Simulation summary

- amorphous HfO2 on amorphous SiO2, Hf atom (bonded to 5 O at 1.94 to 2.24 Å and 1 Si at 2.86 Å; 2.0 Å from the defect's centre; 1.2 Å into the amorphous HfO2 from the interface) at an O vacancy (charge 0; 0.3 Å into the amorphous HfO2 from the interface) in a stack: r²SCAN ΔSCF on HSE06 geometries (remark: atoms' shifts narrowly missed their lab check; one small model of the interface; the frozen core made Hf's shifts 21% too large in test molecules) core-level Hf 4f binding-energy shift (relative to the mean line inside the amorphous HfO2 without the defect) -0.34 eV